r²SCAN predicts that CuNiCo (I4mm, No. 107) has a density of states within about 0.2 eV of the Fermi level of 0.731 states/eV per atom, a mean Fermi velocity of 3.717 10⁵ m/s, a spin polarisation near the Fermi level of -62.49 % and a largest spin moment on one atom of 1.961 μB.
r²SCAN gives an atomically thin sheet of Na<sub>2</sub>ReBr<sub>6</sub> (sodium hexabromorhenate) a largest spin moment on one atom of 2.518 μB.
WC gives the (10-11) surface of Mo2N (R-3m) (7.4 Å film) a density of states within about 0.2 eV of the Fermi level of 0.650 states/eV per atom.
RPBE gives hexagonal gallium nitride (10-10) (thickness t = 8.3 Å) a calculated band gap of 1.8 eV. In experiments on bulk GaN (P63mc), the band gap is 3.39 eV (bulk).